DFT results

amorphous SiO2 with a surface OH density of 4.1 nm⁻², loss peak (mostly the symmetric C-H stretch of CH3 bonded to C) in the infrared difference spectrum (after less before, reacting groups only, field normal to the surface, 20 cm-1 line width) of the step O-H* + O-Hf(NEtMe)3* → (O)2Hf(NEtMe)2* + HNEtMe (earlier: Hf(NEtMe)4 binds at O-H and loses NEtMe as HNEtMe), 1.5 nm² surface cell; r2SCAN+rVV10 (remark: such values missed their lab check in r2SCAN+rVV10; one small patch, and a learned potential made the glass; the product may have lower forms); harmonic wavenumber 3014 cm-1
Ge dangling bond (backed by two Ge and one O) with added OH near the interface of SiO2 on Ge(001), d_int = 0.6 Å (in Ge, from interface #1); hybrid DFT (HSE06) (remark: one site in one model; shallow levels aren't counted; a lower structure may be missing); stable charge across the gap of Ge 0.00 e
gas-phase dissociation SiF2(OMe)⁻ → SiF2⁻ + OCH3; ωB97M-V//ωB97X-D3(BJ) (remark: not checked against measurements); dissociation energy at 0 K 4.59 eV
gaseous Ru(CO)4(NMe3)⁻, doublet, in loosely held pieces, anion of: tetracarbonyl(trimethylamine)ruthenium; ωB97X-D3(BJ); shortest Ru-C distance 1.884 Å; Ru-N distance 4.777 Å
bixbyite-phase Y2O3(111) after hydroxylation, with 3.1 OH/nm² in bridging positions, surface Y atom (bonded to 5 O; 1.2 Å below the surface's top heavy atom; one of 3 alike); r2SCAN+rVV10; shortest bond length Y-O 2.18 Å; longest bond length Y-O 2.43 Å
ZnO (P63mc) with Sb on 2.08% of the Zn sites (8.8×10²⁰ cm⁻³), periodic array of neutral dopants, at the undoped r2SCAN lattice, site symmetry 3m, no spin-orbit coupling; HSE06 on r2SCAN geometries (remark: not checked against measurements; another form is close in energy, and other methods may prefer it); shift of the valence band edge on doping (aligned at the host's cores) 0.017 eV; spectral weight kept by the valence band edge 85 %; share of the valence band edge on Sb 0.0 %; shift of the conduction band edge on doping (aligned at the host's cores) 0.188 eV; spectral weight kept by the conduction band edge 81 %; share of the conduction band edge on Sb 6.9 %
N(Si)2 dangling-bond defect near the Si(001)/Si3N4 interface, 3.3 Å into the amorphous Si3N4 from interface 1, total charge 0, reaction: N-H + H′2 → N-H′ + HH′; HISS + transition-state theory with a kT/h prefactor (remark: one path at one site in one model; not checked against measurements); log10 of the zero-point-corrected forward rate per second (at 125 °C) -26.3; log10 of the zero-point-corrected forward rate per second (at 400 °C) -10.0; log10 of the zero-point-corrected reverse rate per second (at 125 °C) -30.0; log10 of the zero-point-corrected reverse rate per second (at 400 °C) -12.2
alpha-Al2O3 (R-3c), Fe on Al's site, charge +1, spin 1, about C1 symmetry, nucleus: Al with 6 O at 1.84 to 1.99 Å, 2.81 Å from the atom with the most spin; r2SCAN on HSE06 geometries (remark: the isotropic part lacks core polarization); isotropic ²⁷Al hyperfine coupling a 5.70 MHz; axial ²⁷Al hyperfine coupling b (A∥ = a + 2b) 1.14 MHz
gaseous RuOI, name: iodooxoruthenium; ωB97M-V//ωB97X-D3(BJ) (remark: not checked against measurements; a ground state's spin is unsure); adiabatic electron affinity 2.66 eV
amorphous In-Ga-Zn-O (In:Ga:Zn = 2:1:1), Ga atom (bonded to 4 O; 3.53 Å from the defect) at interstitial H (charge +1; as a hydroxyl; nearest metals Zn at 2.2 Å, Ga at 2.4 Å, Zn at 2.4 Å, In at 2.6 Å and In at 2.8 Å); LAK on r2SCAN geometries (remark: such values missed their lab check; a learned potential made the glass); quadrupole coupling C_Q of ⁷¹Ga 20.8 MHz
gas-phase dissociative electron attachment e⁻ + Si(NMe2)3(OH) → Si(NMe2)2(OH)⁻ + NMe2; PBE0-D3(BJ)//ωB97X-D3(BJ) (remark: not checked against measurements); thermochemical threshold energy at 0 K 3.08 eV
pair of neutral Mg and Se atoms in vacuum, lowest-lying state found, measured from the free-atom dissociation limit; scalar-relativistic r2SCAN (remark: not checked against measurements); interaction energy (0.5 Å apart) 831.0 eV; interaction energy (0.6 Å apart) 485.4 eV; interaction energy (0.7 Å apart) 282.5 eV; interaction energy (0.8 Å apart) 168.1 eV; interaction energy (0.9 Å apart) 104.4 eV; interaction energy (1 Å apart) 67.67 eV
bare W(110) surface, reaction ethanedithiol → S* + C2H4* + S* + H* + H* (in which further bonds part too; ethanedithiol = 1,2-ethanedithiol), surface cell area 1.13 nm²; r2SCAN+rVV10 (remark: this method missed its lab check on barriers; other bonds change too; the saddle covers only part of the step; the saddle may be that of another motion); activation barrier (from the adsorbed state) 0.34 eV; transition-state energy (relative to the separated reactants) -2.81 eV
S-covered Mo(100) at a coverage of 1.3 S atoms/nm², starting from the clean surface, reaction S(g) → S(surface), 0.79 nm² supercell; RPBE//r2SCAN+rVV10 (remark: r2SCAN+rVV10 missed its lab check; a rebuilt layer, which a real surface needn't reach; r2SCAN+rVV10's magnetism here may be an artefact); mean reaction energy (from zero up to this coverage) -6.01 eV
GaAs(110) surface with every top-layer Ga capped by one OH and every top-layer As capped by one H, reaction O-H* + HfCl4 → O-HfCl3* + HCl (first ligand exchange), 1.35 nm² supercell; transition-state theory on ωB97M-V//r2SCAN+rVV10 (remark: r2SCAN+rVV10 missed its lab check on barriers; the products lie above the transition state); log10 of the rate constant of crossing the barrier in s⁻¹ (from the adsorbed state, 100 °C) 5.0; log10 of the rate constant of crossing the barrier in s⁻¹ (from the adsorbed state, 200 °C) 6.7; log10 of the rate constant of crossing the barrier in s⁻¹ (from the adsorbed state, 300 °C) 7.8; log10 of the rate constant of crossing the barrier in s⁻¹ (from the adsorbed state, 400 °C) 8.5
the gas-phase dissociation NtBu → tBu + N, parent molecule: tert-butylnitrene; B2GP-PLYP-D3(BJ)//ωB97X-D3(BJ) (remark: not checked against measurements); bond dissociation energy at 0 K 2.97 eV
monoclinic zirconium(IV) oxide (#14), Al_i defect; DFT (r2SCAN); Bader charge of the Al atom (defect charge +3) 2.56 e; Bader charge of the Al atom (defect charge +1) 1.81 e
amorphous Ga-Zn oxide (Ga:Zn = 1:1), O atom (bonded to 1 Ga and 3 Zn; 2.76 Å from the defect) at interstitial H (charge -1; as a hydroxyl; nearest metals Zn at 2.5 Å, Ga at 2.6 Å, Zn at 2.6 Å, Zn at 2.6 Å and Zn at 2.6 Å); HSE06 on r2SCAN geometries (remark: such values missed their lab check; a learned potential made the glass; it may ionize in a larger cell; metals trap two of the electrons, and in HSE06 such forms are almost never as stable as charge +1; includes a lasting rearrangement of the glass); quadrupole coupling C_Q of ¹⁷O -2.50 MHz
zinc-blende cadmium(II) telluride, Cu_Cd defect; r2SCAN+rVV10; Bader charge of the Cu atom (defect charge -1) 0.24 e
gas-phase ion-pair formation e⁻ + CF3CF=CHF → CF3CFCF⁺ (rearranged) + H⁻ + e⁻, parent molecule: (Z)-1,2,3,3,3-pentafluoropropene; r2SCAN-D4//ωB97X-D3(BJ) (remark: not checked against measurements); thermochemical threshold energy at 0 K 11.33 eV
c-diindium trioxide, N_O-Si_In, charge 0, on the In site with 6 O at 2.13 to 2.23 Å, atom: O with 1 Si at 1.72 Å and 3 In at 2.39 to 2.47 Å, 1.7 Å from the defect; DFT (r2SCAN); Bader charge of O (ground state) -1.49 e; change in the Bader charge of O (from the perfect crystal) -0.20 e
second intermediate in the aqueous cleavage of the Si-Si bond of Si(SiH3)2F-SiH3 (a cluster model of silicon) by F⁻, 3 further explicit waters, etchant at 1 mol/L, associative path; at this point: with the bond broken and a new group on the center; ωB97M-V/SMD//B3LYP-D4; Si-Si Wiberg bond order (bond to the leaving group) 0.14; intrinsic atomic orbital charge on the central Si 1.10 e; intrinsic atomic orbital charge on the leaving Si -0.25 e
single O2 molecule in an interstitial position in amorphous 1:2 In-Ga oxide, void-adjacent site whose q = 0 configuration is triplet O2 with neither O metal-bound; hybrid DFT (HSE06) (remark: a learned potential made the glass; not checked against measurements, and a related check on crystals missed; one site in one model; includes a lasting rearrangement of the glass); effective correlation energy U 0.24 eV
[Ti(C4H5O4)(OH)3(H2O)]⁰(aq), distorted octahedral, singlet, ligand bound by 2 carboxyl O, protonated at carboxyl O; ligand, in any protonation state: succinate; ωB97M-V/SMD//B3LYP-D4 with no outer waters; lowest Wiberg bond order from Ti to the ligand's carboxyl O 0.29; highest Wiberg bond order from Ti to the ligand's carboxyl O 0.37; lowest Wiberg bond order from Ti to hydroxide 0.96; highest Wiberg bond order from Ti to hydroxide 1.00; Wiberg bond order from Ti to water 0.25